formula	system	functional	remark	result
a-HfO2/a-In2O3 stack	In atom (bonded to 5 O at 2.03 to 2.50 Å; 2.4 Å from the defect's centre; 3.1 Å into the amorphous In2O3 from the interface) at an O vacancy (charge 0; 1.3 Å into the amorphous In2O3 from the interface) in a stack	HSE06 ΔSCF	atoms' shifts narrowly missed their lab check; one small model of the interface	core-level In 3d binding-energy shift (relative to the same atom without the defect) -0.02 eV
a-In-Ga-O (cation ratio In:Ga = 2:1)	In atom (neighbours O at 2.14, 2.17, 2.19, 2.23, 2.30 and 2.34 Å; nearest metal In at 3.10 Å; 2.68 Å from the defect) at interstitial H (charge +1; as a hydroxyl; nearest metals In at 2.4 Å, In at 2.4 Å, In at 2.7 Å, Ga at 2.7 Å and Ga at 2.9 Å)	HSE06 ΔSCF on r2SCAN geometries	not checked against measurements; a learned potential made the glass; without the cell's charged background, about 0.2 eV higher per unit of positive charge	core-level In 3d binding-energy shift (relative to its element's mean in the defect-free film) 0.22 eV
a-InGaZnO (In:Ga:Zn = 1:4:1)	In atom (with a share of the trapped electrons; neighbours O at 2.15, 2.16, 2.19, 2.39 and 2.43 Å; nearest metal In at 2.84 Å; 3.07 Å from the defect) at interstitial H (charge -1; as a hydroxyl; nearest metals Zn at 2.7 Å, In at 2.7 Å, In at 3.1 Å, Zn at 3.2 Å and Ga at 3.3 Å)	LAK ΔSCF on r2SCAN geometries	not checked against measurements; a learned potential made the glass; metals trap two of the electrons, and in HSE06 such forms are almost never as stable as charge +1; without the cell's charged background, about 0.2 eV higher per unit of positive charge	core-level In 3d binding-energy shift (relative to its element's mean in the defect-free film) -0.22 eV
amorphous SiO2 on an amorphous InGaZnO4 substrate (structural model 2)	In atom (bonded to 5 O at 2.06 to 2.23 Å; 3.0 Å from the defect's centre; 0.3 Å into the amorphous InGaZnO4 from the interface) at an O vacancy with added 2 H (charge +4; 0.2 Å into the amorphous SiO2 from the interface) in a stack	HSE06 ΔSCF	atoms' shifts narrowly missed their lab check; one small model of the interface; atoms move off their sites; the passivant doesn't stay bonded at the defect	core-level In 3d binding-energy shift (relative to the mean line inside the amorphous InGaZnO4 without the defect) 1.93 eV
a-InGaZnO (In:Ga:Zn = 2:1:1)	In atom (with a share of the trapped electrons; neighbours O at 2.15, 2.22, 2.30, 2.41 and 2.50 Å; nearest metal Ga at 2.80 Å; 1.76 Å from the defect) at an O vacancy holding one H (charge -1; as H on metal; the missing O was bonded to 1 In, 1 Ga and 1 Zn; nearest metals Ga at 1.5 Å, In at 1.8 Å, Zn at 2.1 Å, In at 3.6 Å and In at 3.6 Å)	LAK ΔSCF on r2SCAN geometries	not checked against measurements; a learned potential made the glass; it may ionize in a larger cell; metals trap two of the electrons, and in HSE06 such forms are almost never as stable as charge +1; without the cell's charged background, about 0.2 eV higher per unit of positive charge	core-level In 3d binding-energy shift (relative to its element's mean in the defect-free film) -0.74 eV
a-InGaZnO (In:Ga:Zn = 3:2:1)	In atom (with a share of the trapped electrons; neighbours O at 2.22, 2.23, 2.27, 2.43 and 2.58 Å; nearest metal Ga at 2.88 Å; 1.66 Å from the defect) at an O vacancy (charge 0; the missing O was bonded to 1 In and 2 Ga; nearest metals In at 1.7 Å, Ga at 1.8 Å, Ga at 2.6 Å, Ga at 3.1 Å and In at 3.8 Å)	HSE06 ΔSCF on r2SCAN geometries	not checked against measurements; a learned potential made the glass	core-level In 3d binding-energy shift (relative to its element's mean in the defect-free film) 0.22 eV
a-In-Zn-O (cation ratio In:Zn = 5:1)	In atom (neighbours O at 2.02, 2.08, 2.13, 2.14 and 2.27 Å; nearest metal Zn at 3.02 Å; 1.92 Å from the defect) at an O vacancy (charge +2; the missing O was bonded to 3 In; nearest metals In at 1.9 Å, In at 2.1 Å, In at 3.0 Å, In at 3.6 Å and In at 3.7 Å)	HSE06 ΔSCF on r2SCAN geometries	not checked against measurements; a learned potential made the glass; includes a lasting rearrangement of the glass; without the cell's charged background, about 0.2 eV higher per unit of positive charge	core-level In 3d binding-energy shift (relative to its element's mean in the defect-free film) -0.10 eV
a-InGaZnO (In:Ga:Zn = 10:1:1)	In atom (with a share of the trapped electrons; neighbours O at 2.09, 2.19 and 2.26 Å; nearest metal Ga at 2.71 Å; 2.02 Å from the defect) at an O vacancy holding one H (charge -1; as H on metal; the missing O was bonded to 4 In; nearest metals In at 2.0 Å, In at 2.5 Å, In at 2.5 Å, Ga at 2.7 Å and In at 3.2 Å)	HSE06 ΔSCF on r2SCAN geometries	not checked against measurements; a learned potential made the glass; it may ionize in a larger cell; metals trap two of the electrons, and in HSE06 such forms are almost never as stable as charge +1; includes a lasting rearrangement of the glass; without the cell's charged background, about 0.2 eV higher per unit of positive charge	core-level In 3d binding-energy shift (relative to its element's mean in the defect-free film) -0.60 eV
non-crystalline In2O3	In atom (with a share of the trapped electrons; neighbours O at 2.15, 2.20, 2.22, 2.32 and 2.48 Å; nearest metal In at 2.82 Å; 3.98 Å from the defect) at interstitial H (charge -1; as a hydroxyl; nearest metals In at 2.5 Å, In at 2.6 Å, In at 2.7 Å, In at 2.8 Å and In at 2.9 Å)	LAK ΔSCF on r2SCAN geometries	not checked against measurements; a learned potential made the glass; it may ionize in a larger cell; metals trap two of the electrons, and in HSE06 such forms are almost never as stable as charge +1; includes a lasting rearrangement of the glass; without the cell's charged background, about 0.2 eV higher per unit of positive charge	core-level In 3d binding-energy shift (relative to its element's mean in the defect-free film) -0.11 eV
a-In-Zn-O (cation ratio In:Zn = 1:2)	In atom (with a share of the trapped electrons; neighbours O at 2.13, 2.25 and 2.27 Å; nearest metal Zn at 3.07 Å; 2.42 Å from the defect) at interstitial H (charge -1; as a hydroxyl; nearest metals In at 2.4 Å, Zn at 2.5 Å, Zn at 2.5 Å, In at 2.6 Å and Zn at 3.4 Å)	r2SCAN ΔSCF	not checked against measurements; a learned potential made the glass; it may ionize in a larger cell; metals trap two of the electrons, and in HSE06 such forms are almost never as stable as charge +1; without the cell's charged background, about 0.2 eV higher per unit of positive charge	core-level In 3d binding-energy shift (relative to its element's mean in the defect-free film) -0.39 eV
amorphous In-Ga oxide (In:Ga = 1:1)	In atom (neighbours O at 2.05, 2.06, 2.08, 2.22 and 2.23 Å; nearest metal In at 3.29 Å; 2.56 Å from the defect) at interstitial H (charge +1; as a hydroxyl; nearest metals Ga at 2.4 Å, In at 2.6 Å, In at 2.6 Å, In at 2.7 Å and In at 2.9 Å)	HSE06 ΔSCF on r2SCAN geometries	not checked against measurements; a learned potential made the glass; without the cell's charged background, about 0.2 eV higher per unit of positive charge	core-level In 3d binding-energy shift (relative to its element's mean in the defect-free film) 0.18 eV
a-In-Zn-O (cation ratio In:Zn = 1:3)	In atom (neighbours O at 2.13, 2.15, 2.17, 2.19, 2.20 and 2.27 Å; nearest metal Zn at 3.03 Å), defect-free quenched configuration #6	HSE06 ΔSCF on r2SCAN geometries	not checked against measurements; a learned potential made the glass	core-level In 3d binding-energy shift (relative to its element's mean in the defect-free film) -0.28 eV